At the rev-vdW-DF2 level, AlH(CH3)2* → Al(CH3)2* + H* over Al-terminated RuAl(100) in the presence of 2.5 acetylacetonate (acac) per nm² (1.61 nm² cell, acac: acetylacetonate) (remark: this method missed its lab check on clean surfaces' barriers; the barrier may be too high, as the path starts above the reactants' lowest state; the layer rearranges into a higher form than its reference, and a lower one may exist) shows an energy barrier for the surface reaction from the adsorbed initial state of 1.61 eV, an E_TS − E(separately adsorbed products) of 1.59 eV and a saddle-point energy with respect to the gaseous reactant of 0.08 eV.
According to rev-vdW-DF2, the reaction CH2C(O)O* → CHC(O)O* + H* on Ir(100) has a d(C–H) at the transition state for the bond being cleaved of 1.45 angstrom, an imaginary frequency of the transition state (magnitude, rigid slab) of 654 cm-1, a Bader charge on the adsorbate in the transition state (net) of -0.68 e and a zero-point energy correction to the forward activation energy of -0.14 eV.
At the r2SCAN meta-GGA level, polar o-phase Hf0.5Zr0.5O2 (Pca2_1) doped with Ca on 3.12% of cation sites, with 1.56% of the O sites vacant for charge compensation and a further 1.56% vacant uncompensated (zero external stress, random alloy modelled by one Zr16Hf15CaO62 SQS) (remark: not checked against measurements) shows a mean static dielectric constant at fixed strain of 24.4, a ⟨ε_∞⟩ of 5.00, a static dielectric constant for E ∥ a (long axis), clamped cell of 21.4, a κ along b (static, fixed strain) of 26.0 and an ε_c at fixed strain (static, polar axis) of 25.9.
According to HSE06-D3(BJ)//r2SCAN+rVV10, the reaction Fe* + CH3OH(g) → Fe(OCH3)* + H* (on O) at a top Fe atom (originally bonded to 5 O) on unmodified α-Fe2O3(01-12) surface (1.35 nm² surface cell) (remark: not checked against measurements) has a ligand-uptake reaction energy of -1.23 eV.
According to r2SCAN on r2SCAN+rVV10 geometries, a Si atom (in Cl5Si2; bonded to 3 Cl and Si) of the adsorbed product of the step O-H* + Si2Cl6 → O-Si(SiCl3)Cl2* + HCl (SiCl3 = trichlorosilyl) on AlN(10-10) with one OH adsorbed at each top-layer Al site and one H at each top-layer N site (adsorbed at an areal density of 1.08/nm²) (remark: the surface is metastable, as it has a lower form; the product may have lower forms) has a Si Bader charge (ground state) of 2.07 e, a Q_Bader of Si (final state, incl. core-hole charge) of 1.36 e and a Bader electron gain ΔN of the adsorbate in response to core ionization (overestimates the transferred charge) of 0.13.
According to ωB97M-V//ωB97X-D3(BJ), gaseous Rh(CH3O)3F3 (remark: the doublet is spin-contaminated, so the true gap may be twice this) has a quartet-to-doublet spin-state energy difference, E_doublet − E_quartet of 7.5 kJ/mol.
At the HSE06 on r2SCAN+rVV10 geometries level, rock salt GaN with Mg on 16.7% of the cation sites and Ta on 8.33% of the cation sites (stress-free, one quasi-random Ga36Mg8Ta4N48 cell) (remark: not checked against measurements) shows a highest occupied level relative to that of the wurtzite phase, aligned at the anions of -0.02 eV and a CBM offset from the wurtzite phase with alignment at the anions of -0.14 eV.
At the rev-vdW-DF2 level, TiO(CH3CH(CH3)O)3/TiN(100) (N/Ti-terminated) (remark: this method missed its lab check) shows a formation energy w.r.t. Ti(s) + CH4(g) + H2O(g) + H2(g) of -1.75 eV.
According to transition-state theory on r2SCAN+rVV10, the reaction O-Sn(tBu)(NMe2)2* + H2O → O-Sn(tBu)(NMe2)(OH)* + HNMe2 (co-reactant's ligand exchange; following O-H* + Sn(tBu)(NMe2)3 → O-Sn(tBu)(NMe2)2* + HNMe2; the grafted Sn is bonded to one O of the surface) on rutile SnO2(110), hydroxylated with 4.7 terminal OH/nm² and 4.7 bridging OH/nm² (1.29 nm² surface cell) (remark: this method missed its lab check on barriers; a lower path may exist; sensitive to the slab's thickness) has a decadic logarithm of the rate per available site in 1/s, from the gas phase over the barrier, at 1 Torr and 100 °C of 4.7, a decadic logarithm of the rate per available site in 1/s, from the gas phase over the barrier, at 1 Torr and 200 °C of 4.2, a decadic logarithm of the rate per available site in 1/s, from the gas phase over the barrier, at 1 Torr and 300 °C of 3.8, a decadic logarithm of the rate per available site in 1/s, from the gas phase over the barrier, at 1 Torr and 400 °C of 3.6, a log10[k(100 °C)/s⁻¹], starting from the adsorbed state of 7.6 and a log10[k(200 °C)/s⁻¹], starting from the adsorbed state of 8.8.
According to HSE06 hybrid DFT, a nearest-neighbor Nb_Hf–C_O pair in monoclinic HfO2 (P21/c) (charge 0, spin 1/2, on the O site with 4 Hf at a mean 2.20 Å, about C1 symmetry, nucleus: Hf with 6 O at 2.03 to 2.28 Å and 1 C at 2.26 Å, 2.26 Å from the atom with the most spin) (remark: hardly checked against measurements for such a metal; this charge is never the stable one; the isotropic part lacks core polarization) has a smallest-magnitude principal value of the ¹⁷⁷Hf hyperfine tensor of 24.1 MHz, an intermediate-magnitude principal value of the ¹⁷⁷Hf hyperfine tensor of 26.0 MHz and a largest-magnitude principal value of the ¹⁷⁷Hf hyperfine tensor of 38.4 MHz.
At the ωB97M-V//ωB97X-D3(BJ) level, gaseous W(CO)4(NCMe) (name: (acetonitrile)tetracarbonyltungsten) (remark: not checked against measurements) shows a first vertical ionization energy of 7.74 eV, an ionization energy (adiabatic) of 6.93 eV, a VEA of 0.79 eV and a vertical detachment energy (VDE) of the anion of 2.07 eV.
At the DFT (PBEsol) level, diffusion of P along the (11-24)[1-100] symmetric tilt GB in hcp Ru (remark: the same calculation in r2SCAN missed its lab check) shows an E_seg relative to the most stable bulk Ru site (negative = bound) of -2.22 eV.
At the binary-encounter-Bethe (BEB) theory on G0W0 levels//ωB97X-D3(BJ) level, gaseous BH3 (name: borane) (remark: not checked against measurements) shows an electron-impact ionisation rate coefficient for Maxwellian electrons at kT = 2 eV of 3.4e-17 m³/s, an electron-impact ionisation rate coefficient for Maxwellian electrons at kT = 3 eV of 4.2e-16 m³/s, an electron-impact ionisation rate coefficient for Maxwellian electrons at kT = 5 eV of 3.6e-15 m³/s and an electron-impact ionisation rate coefficient for Maxwellian electrons at kT = 10 eV of 2.2e-14 m³/s.
At the HSE06 hybrid DFT level, a nearest-neighbor La_Al–Cl_O pair in α-Al2O3 (R-3c) (charge 0, spin 1/2, about C1 symmetry, nucleus: O with 4 Al at 1.86 to 2.09 Å and 1 La at 2.81 Å, 2.81 Å from the atom with the most spin) (remark: this charge is never the stable one) shows a PAW-sphere p spin population of the atom of 0.014 electrons.
According to r2SCAN+rVV10//rev-vdW-DF2, the dissociation of adsorbed N2O into adsorbed NO and N on Mo(110) with 1.7 preadsorbed ethylbenzene molecules per nm² (1.75 nm² cell, PhEt: ethylbenzene) (remark: the same calculation in rev-vdW-DF2 missed its lab check on clean surfaces' barriers; it may split as it lands; the search may have missed a lower arrangement of the layer) has an energy barrier for the surface reaction from the adsorbed initial state of 0.59 eV.
According to r2SCAN on r2SCAN+rVV10 geometries, a C atom (in C2H6N; bonded to 3 H and N; one of 2 alike) of the adsorbed product of the step Ti(NMe2)4 → Ti(NMe2)3* + NMe2* on bare InP(110) (coverage 0.68 per nm²) (remark: the product may have lower forms) has a C Bader charge (ground state) of 0.43 e, a Q_Bader of C (final state, incl. core-hole charge) of -0.75 e and a Bader electron gain ΔN of the adsorbate in response to core ionization (overestimates the transferred charge) of 0.20.